Simulation summary

compound	symmetry	system	method	remark	result	observed
Nb(001)	-	d_slab = 4.9 Å	r2SCAN+SOC	-	work function 3.6 eV	work function = 4.02 eV (bcc, single crystal, (001) face)
WSTe	No. 160	-	r2SCAN+D3(BJ)	-	calculated lowest direct band-gap energy E_dir 1.630 eV	-
GaIn₂N₃	No. 156	Zn atom occupying a Ga lattice site (site 1 of 2), 1 in every 6 substituted	DFT (PBE)	-	calculated largest gap near EF 0.214 eV; calculated electronic gap between occupied and empty levels 0.000 eV	-
B2 AuMg(110)	-	d_slab = 20.8 Å	DFT-LDA	-	work function 4.4 eV	-
La2Zn6Sn2Ge	Amm2	-	LAK	-	density of electronic states g(E) within roughly 0.4 eV on either side of the Fermi level 0.174 states/eV per atom	-
SnGeSb₄Te₂Se₆	-	freestanding sheet	DFT (PBEsol)	-	E_mix (reference: SnGeSb₄Te₈ and SnGeSb₄Se₈ sheets of the same type) 21.74 meV per atom	-
Al6PAs4Sb	P3m1	-	DFT (PBE)	-	a-axis lattice constant 4.083 Å; lattice constant c 20.04 Å	-
Sb₂AsS₂(110)	No. 12	d_slab = 7.3 Å	r2SCAN meta-GGA	doubtful: it includes the strain energy of another functional's geometry	surface energy 0.3 J/m2	-
Y₄C₄IBr₃	-	freestanding sheet	DFT (PBEsol)	doubtful	work function 4.5 eV	-
Al₂B₂PN₃	No. 42	-	r2SCAN+D3(BJ)	-	me* 0.32 mₑ	-
GaInNAs(112̄0)	No. 156	d_slab = 7.5 Å	DFT (PBEsol)	-	mean nearest-neighbor separation 2.072 Å; z_max − z_min of the slab's atomic positions 6.782 Å; minimum interatomic distance 1.838 Å	-
SnSi₅(112̄0)	No. 156	7.9 Å thick hydrogen-passivated film	DFT (PBEsol)	-	CBM depth below vacuum 3.6 eV	-
InSi2TaO8	I-4m2	Pb substituting for In, 1 in 4	DFT (PBE)	-	cell spin magnetic moment 0.929 μB; maximum local spin moment 0.185 μB	-
TaTiC2	P4/mmm	(110) surface, 4.4 Å film	DFT (PBEsol)	-	density of electronic states g(E) within roughly 0.2 eV on either side of the Fermi level 0.366 states/eV per atom	-
Cu3Sn2Bi	P-3m1	Ag substituting for Bi, 1 in 6	LAK	-	density of electronic states g(E) within roughly 0.4 eV on either side of the Fermi level 0.332 states/eV per atom	-
PdSe₂(010)	No. 205	d_slab = 12.5 Å	DFT (PBEsol)	doubtful: it includes the strain energy of another functional's geometry	surface energy 0.5 J/m2	-
WNbO₄(010)	No. 65	d_slab = 10.5 Å	DFT (PBEsol)	-	work function 4.6 eV	-
Hf₄CN₃	No. 65	neutral vacancy on the C sublattice, 32-atom supercell, elemental reference states	SevenNet-l3i5 (machine-learned potential)	-	formation enthalpy 2.1 eV	-
diaspore-type HGaO₂(010)	-	d_slab = 6.0 Å	HSE06@PBE	-	calculated lowest direct band-gap energy E_dir 4.743 eV	HGaO2 (α, orthorhombic, Pnma): optical gap = 5.27 eV (direct allowed, sol-gel film on quartz annealed at 300 C, UV-VIS absorption)
Sc2Ga3AlN6	Cm	-	AM05	-	cell volume per atom 12 Å^3/atom	-
GaRhNb₂(110)	No. 47	d_slab = 11.6 Å	DFT (PBE)	-	density of electronic states g(E) within roughly 0.2 eV on either side of the Fermi level 0.718 states/eV per atom	-
kagome FeGe(101̄0)	-	d_slab = 10.0 Å	DFT (PBE)	-	density of electronic states g(E) within roughly 0.2 eV on either side of the Fermi level 0.643 states/eV per atom; degree of spin polarisation around EF -30.84 %; maximum local spin moment 2.130 μB	-
Cs3RbBr2I2	R-3m	Se substituting for I, 1 in 8	MACE-MPA-0+D3(BJ) (machine-learned potential)	-	energy of substitution 2.1 eV	-
In₃P₂Sb(100)	No. 119	d_slab = 4.3 Å	HSE06+D3(BJ)	-	calculated lowest direct band-gap energy E_dir 1.789 eV	-